{"compound": "CH2 adsorbed on Ru(0001) precovered with 1.9 (MeCp) per nm²", "system": "1.59 nm² cell", "method": "RPBE//rev-vdW-DF2", "remark": "the same calculation in rev-vdW-DF2 missed its lab check on clean surfaces; the clean surface's cell may differ in width", "change in adsorption energy from the clean surface (positive if weaker) [eV]": 0.13}
{"compound": "HCHO* on Mo(110) at an acac precoverage of 2.3 nm⁻²", "system": "1.75 nm² cell, acac: acetylacetonate", "method": "optB88-vdW//rev-vdW-DF2", "remark": "the same calculation in rev-vdW-DF2 missed its lab check on clean surfaces; the layer has a lower arrangement that the search missed; the clean surface's cell may differ in width", "change in adsorption energy from the clean surface (positive if weaker) [eV]": 0.54}